First-principles data

the reaction H2* + Br* → HBr* + H* on Si-terminated tetragonal WSi2(112) by RPBE//rev-vdW-DF2 => reaction barrier referenced to the separately adsorbed reactants 1.15 eV
AlH(CH3)2F* + TaF4* → Al(CH3)2F* + TaHF4* step on the (110) surface of Al3Ta with Al termination by RPBE//rev-vdW-DF2 (remark: this method puts whole depositions too far uphill) => ΔE_rxn (species adsorbed separately) 0.20 eV
adlayer of Cp on Al-terminated γ-TiAl(110), A = 1.83 nm² by rev-vdW-DF2 (remark: not checked against measurements) => integral formation energy per adsorbate at 3.8 nm⁻², CH4(g)/H2(g) references 5.57 eV, integral formation energy per adsorbate at 4.4 nm⁻², CH4(g)/H2(g) references 5.60 eV
gas-phase dissociation Ga(OAc)2⁺ → Ga(OAc) + OAc⁺ (rearranged) by ωB97M-V//ωB97X-D3(BJ) (remark: not checked against measurements) => reaction energy for dissociation at 0 K 3.49 eV
reaction SiH2I* → SiH2* + I* on Ru/Si-terminated CsCl-type RuSi(110) by RPBE//rev-vdW-DF2 (remark: no saddle was found on the path) => barrier along the proposed path, relative to the adsorbed reactant 0.13 eV
amorphous Ta2O5 with 4.7 OH/nm², inhibitor layer of (dimethylamino)trimethylsilane (bound by SiMe3(NMe2) + H* → SiC3H9* + C2H7N), 1.27 nm² supercell, coverage of 0.8 molecules/nm² by r2SCAN+rVV10 (remark: one patch of a glass that a learned potential made; the slab has a lower form) => vdW surface coverage fraction 0.23, largest opening diameter 9.4 Å, mean molecular height above the surface, measured to the topmost atom 4.0 Å
pre-reaction complex of the gas-phase oxidative addition RhCl(CO) + CH3CH2I → Rh(C2H5)ClI(CO), S = 1 by PBE0-D3(BJ)//ωB97X-D3(BJ) (remark: not checked against measurements) => relative enthalpy at 298 K (vs. separated reactants) -72.8 kJ/mol
amorphous Ga-Zn-O with Ga:Zn = 1:2, O atom (neighbours Ga at 1.86 Å (which has 5 O), Zn at 1.91 Å (4 O), Zn at 1.94 Å (4 O); 2.46 Å from the defect) at interstitial H (charge 0; as H on metal; nearest metals Zn at 1.8 Å, Zn at 1.8 Å, Zn at 2.0 Å, Zn at 2.6 Å and Ga at 2.8 Å) by HSE06 on r2SCAN geometries (remark: a learned potential made the glass; the structure isn't a minimum in HSE06; this form is never the stable one in HSE06) => isotropic hyperfine interaction constant of the ¹⁷O nucleus -7.6 MHz, principal ¹⁷O HFCC (smallest in magnitude) 6.9 MHz, intermediate-magnitude ¹⁷O A-tensor principal component 7.0 MHz, largest-magnitude principal value of the ¹⁷O hyperfine tensor -36.7 MHz
one Hf adatom on unsupported graphene with a tri-vacancy by HSE06+rVV10 on r2SCAN+rVV10 geometries (remark: the same calculation in r2SCAN+rVV10 missed its lab check) => E_b at the lowest-energy site, relative to the free atom (positive = bound) 9.77 eV, energy at the penetration transition state, referenced to the free atom -9.78 eV, ΔE at the most stable site, relative to an adatom on the defect-free sheet -8.15 eV, energy at the through-sheet saddle point with respect to an adatom on the defect-free sheet -8.15 eV
TiGe2 [Fddd], slip by 1/2[1-10] on (001), between atomic planes 2.19 Å apart, axes b < a < c by RPBE on r2SCAN geometries (remark: not checked against measurements) => unstable SFE with out-of-plane relaxation only 1023 mJ/m²
bare W(110) surface, ordered monolayer of the carboxylic acid C19H38O2 (R-COOH → RCOO* + ½ H2, R = octadecyl), surface density 3.54 molecules per nm², 1 in each cell by rev-vdW-DF2 (remark: this kind of calculation missed its lab check; a carboxylate has bent over, and binds through its carbon too) => monolayer height, measured from the uncoated surface's highest atom to the molecules' highest atom with H omitted 15.9 Å
reaction PtF6* + Si* → PtF5* + SiF* on Si-terminated PtSi(011) (axes b < a < c) by RPBE//rev-vdW-DF2 (remark: this method puts whole depositions too far uphill) => ΔE_rxn (species adsorbed separately) -1.92 eV
hydroxylated m-ZrO2(-111) surface (4.5 bridging OH/nm²), reaction O-H* + MoO2Cl2 → O-MoO2Cl* + HCl, A = 1.33 nm², P = 10 Pa by transition-state theory on r2SCAN+rVV10 (remark: this method missed its lab check on sticking probabilities; a higher saddle may lie on the way; includes a rearrangement of the surface; the saddle covers only part of the step) => log₁₀ of the net reaction rate per surface site (s⁻¹) at 150 °C, side reactions ignored 4.3, log₁₀ of the net reaction rate per surface site (s⁻¹) at 250 °C, side reactions ignored 4.2, log₁₀ of the net reaction rate per surface site (s⁻¹) at 350 °C, side reactions ignored 4.2, log₁₀ of the net reaction rate per surface site (s⁻¹) at 450 °C, side reactions ignored 4.1
OH-terminated α-Al2O3(0001) with a bridging-OH coverage of 15.3 per nm², reaction O-H* + AlBr3 → O-AlBr2* + HBr (first ligand exchange), surface supercell of 1.37 nm² by rev-vdW-DF2//r2SCAN+rVV10 (remark: not checked against measurements) => E_ads before reaction (negative = bound) -2.69 eV, reaction energy from separated reactants to separated products -1.44 eV, reaction energy ΔE, separated reactants → separated products, at the most favorable site found -1.50 eV, energy of the adsorbed products relative to the separated reactants, before desorption -1.99 eV, desorption energy of the gas-phase product 0.56 eV
hydroxylated β-Ga2O3(010), with 5.8 terminal OH and 5.8 bridging OH per nm², after replacing 2.9 OH per nm² by F, reaction OH(surface) + HF(g) → F(surface) + H2O(g), 1.37 nm² cell by rev-vdW-DF2//r2SCAN+rVV10 (remark: not checked against measurements) => coverage-averaged reaction energy, 0 → this coverage -0.37 eV, mean ΔE_rxn from 0.7 nm⁻² up to this coverage -0.36 eV
a-HfO2 with 6.7 F/nm², reaction Hf* + 4 F* + 2 H2(g) → Hf vacancy + HfH2F2(g) + 2 HF(g) at a top Hf atom (originally bonded to 5 F and 1 O), cell area 1.19 nm² by rev-vdW-DF2//r2SCAN+rVV10 (remark: r2SCAN+rVV10 missed its lab check on which materials etch; one patch of a glass that a learned potential made; the surface is metastable, as it has a lower form) => energy of the overall reaction per atom removed 7.78 eV